LiSr2SiO4F in P21/m by r²SCAN => calculated minimum direct energy gap 5.86 eV